Computed values

rubidium magnesium bismuth chloride (RbMgBiCl6) (P312, #149), external pressure of 3 GPa by DFT-PBEsol → median photon energy hν for optical transitions 7.996 eV
C6H4F8N2O6 (P-1, #2), external pressure of 0.5 GPa by DFT (LDA) (remark: doubtful) → directionally averaged hole effective mass (harmonic mean) 7.891 mₑ
barium bismuth bromide (Ba2BiBr) (R-3m, #166) by SCAN+rVV10 → directionally averaged hole effective mass (harmonic mean) 0.506 mₑ
intermetallic IrAg2CuAl4 (P3m1, #156), ε_biax = +0.5% in the (0001) plane by DFT-PBEsol → volume per atom 16 Å³/atom
intermetallic MoZn2 (Cmcm, #63) by N12 → density of electronic states g(E) within roughly 0.2 eV on either side of the Fermi level 0.457 states/eV per atom
Cd2MnPN4 (Fmm2, #42) by DFT-PBEsol → volume per atom 12 Å³/atom
uranium cobalt phosphide (UCoP2) (I4/mmm, #139) by DFT-HSE06 (remark: doubtful: it includes the strain energy of another functional's geometry) → formation energy -0.9 eV/atom
MgAg2MoSe4 (I-4) by HSE12s (remark: not the ground state) → computed E_gap 1.5 eV
intermetallic Ti4Co2AgIn4 (P2/m, #10), ε_biax = -2.4% in the (001) plane by DFT-PBEsol (remark: doubtful: the average over energy may be far from the value at the Fermi level itself, and can even change the other way) → density of electronic states g(E) within roughly 0.4 eV on either side of the Fermi level 0.727 states/eV per atom
C3HITe3 (P21/c, #14), external pressure of 4 GPa by HSE06+D3(BJ) → computed Eg (direct) 1.418 eV
CaLaFe4Pb4 (P4/mmm) by PBEsol+SOC → net magnetic moment μ 1.1 μB/atom
neodymium rhodium germanide (NdRh6Ge4) (P-6m2, #187), external pressure of 8 GPa by DFT-r2SCAN → volume per atom 15 Å³/atom